Calculated properties

PtAgBi2 (10-10) [P-3m1], 11.5 Å thick by DFT-PBEsol → surface energy 0.7 J/m2
Cu3Sn (111) [Pm-3m], 8.8 Å thick by rMS-RPBEl (remark: doubtful: it includes the strain energy of another functional's geometry) → surface energy 0.8 J/m2
Ir2Rh [P-3m1], (0001) surface, 13.2 Å film by DFT-PBEsol → surface energy 2.6 J/m2
Y3Ru2Zn (110) [P4/mmm], 9.6 Å thick by hybrid DFT (HSE06) (remark: doubtful: it includes the strain energy of another functional's geometry) → surface energy 1.5 J/m2
Ta2NbP (010) [Cmcm], 4.8 Å thick by r²SCAN+SOC (remark: doubtful: it includes the strain energy of another functional's geometry) → surface energy 2.7 J/m2
Ba2SrAu6 [P6/mmm], (10-10) surface, 7.1 Å film by DFT (r2SCAN) → surface energy 0.7 J/m2
Ca2MgSbBi [Cmc21], (100) surface, 9.4 Å film by optB88-vdW (remark: doubtful: it includes the strain energy of another functional's geometry) → surface energy 0.9 J/m2
Cd2ZnSe3 [Cmc21], (110) surface, 12.3 Å film by GAM (remark: doubtful: it includes the strain energy of another functional's geometry) → surface energy 0.2 J/m2
BaBi3 (311) [Pm-3m], 7.6 Å thick by HSE12s (remark: doubtful: it includes the strain energy of another functional's geometry) → surface energy 0.3 J/m2
V5W2Cr (100) [I4/mmm], 8.5 Å thick by DFT (r2SCAN) → surface energy 2.9 J/m2
SrAlSiH [P3m1], (11-20) surface, 8.4 Å film by hybrid DFT (HSE06) → surface energy 1.0 J/m2
Co5Ni2 (001) [C2/m], 5.4 Å thick by DFT (r2SCAN) → surface energy 2.6 J/m2
TiMo4 (0001) [R-3m], 13.6 Å thick by DFT-PBEsol → surface energy 3.1 J/m2
SrCaPtAl (11-20) [R3m], 12.9 Å thick by hybrid DFT (HSE06) (remark: doubtful: it includes the strain energy of another functional's geometry) → surface energy 0.7 J/m2
PdNiSn4 (101) [P4/mmm], 3.7 Å thick by DFT (r2SCAN) → surface energy 0.7 J/m2
ZnO [Pbca], (100) surface, 8.2 Å film by HSEsol (remark: doubtful: it includes the strain energy of another functional's geometry) → surface energy 0.7 J/m2